{"formula": "Si(100)-(2×1), with one NH2 and one H on each dimer, and every NH2 on the same side of the row", "case": "reaction N-H* + SiH2Cl2 → N-SiH2Cl* + HCl (first ligand exchange), 1.18 nm² cell", "xc": "r2SCAN+rVV10", "remark": "the saddle covers only part of the step", "zero-point correction to the activation barrier (from an intermediate) [eV]": -0.12, "zero-point energy correction to the transition-state energy relative to the separated reactants [eV]": -0.08}
{"formula": "β-Si3N4(0001) with 6.0 Si-H and 6.0 NH per nm²", "case": "etch step (*N)2(*NH)SiH + HF(g) + H2O(g) → (*N)2(*NH)SiF + H2(g) + H2O(g) (HF replacing H, with H2O as the proton's relay), 1.50 nm² slab cell", "xc": "r2SCAN+rVV10", "ΔZPE of activation from the adsorbed state [eV]": -0.07, "zero-point energy correction to the transition-state energy, relative to the separated reactants [eV]": 0.13, "zero-point contribution to E_coads of both molecules before reaction [eV]": 0.19, "change in zero-point energy from the separated reactants to the separated products [eV]": -0.13}
{"formula": "SiO2(101) surface (α-cristobalite) bearing 4.9 OH/nm² as single silanols", "case": "reaction O-HfBr3* + NH3 → O-HfBr2(NH2)* + HBr (co-reactant's ligand exchange; following O-H* + HfBr4 → O-HfBr3* + HBr; the grafted Hf is bonded to one O and one OH of the surface), in-plane supercell area 1.63 nm²", "xc": "r2SCAN+rVV10", "zero-point vibrational energy (ZPVE) correction to the barrier height, measured from the adsorbed state [eV]": -0.26, "zero-point energy correction to the transition-state energy relative to the separated reactants [eV]": -0.13, "ZPE shift of the initial-state adsorption energy (before reaction) [eV]": 0.14, "zero-point correction to ΔE_rxn, from the separated reactants to the separated products [eV]": -0.10}
{"formula": "otherwise H-covered 4H-SiC(000-1)", "case": "reaction SiH2Cl2(g) → SiH2Cl* + Cl* (dissociative adsorption) at two neighbouring top atoms (bare C and bare C), 0.98 nm² cell", "xc": "r2SCAN+rVV10", "remark": "its electronic state is in doubt", "zero-point vibrational energy (ZPVE) correction to the barrier height, measured from the adsorbed state [eV]": -0.03, "zero-point energy correction to the transition-state energy relative to the separated reactants [eV]": -0.02}
{"formula": "otherwise clean Si(001)-2×1, with its top layer of Ge", "case": "reaction BCl* → B* + Cl* (decomposition of an adsorbed fragment; the group's Cl moves to a surface Ge atom that is three or more bonds from its site) bridging neighbouring atoms of two dimers in one row (Ge and Ge), 2.36 nm² cell", "xc": "r2SCAN+rVV10", "remark": "the surface rearranged as it relaxed", "ZPE contribution to the activation energy [eV]": -0.03, "difference in zero-point energy between products and reactants (products minus reactants) [eV]": -0.01}
{"formula": "bare ZrN(100)", "case": "etch step *NH + HBr(g) → Br (on 1 Zr) + *NH-H (HBr splitting its H-Br bond; once the site has reacted with 1 HBr), 1.36 nm² cell", "xc": "r2SCAN+rVV10", "ΔZPE of activation from the adsorbed state [eV]": 0.00, "zero-point energy correction to the transition-state energy, relative to the separated reactants [eV]": 0.00, "zero-point energy change upon adsorption prior to reaction [eV]": 0, "zero-point energy correction to the reaction energy, from separated reactants to product [eV]": 0.22}
{"formula": "InF3(01-12)", "case": "ligand transfer F* + AlCl(CH3)2 → Cl* + AlF(CH3)2, which hands Cl to a top In atom (originally bonded to 6 F), 1.17 nm² cell", "xc": "r2SCAN+rVV10", "remark": "the saddle may be that of another motion", "ΔZPE of activation from the adsorbed state [eV]": -0.01, "zero-point energy correction to the transition-state energy, relative to the separated reactants [eV]": 0.05}
{"formula": "Pt(111), with a quarter layer of O in fcc hollows (2×2)", "case": "etch step *Pt + *OH + HF(g) → *Pt-F + H2O(g) (HF turning OH into H2O; once the site has reacted with 1 HF), 1.07 nm² slab cell", "xc": "r2SCAN+rVV10", "remark": "its electronic state is in doubt", "ΔZPE of activation from the adsorbed state [eV]": -0.02, "zero-point energy correction to the transition-state energy, relative to the separated reactants [eV]": 0.04, "zero-point energy change upon adsorption prior to reaction [eV]": 0.06, "change in zero-point energy from the separated reactants to the separated products [eV]": -0.01}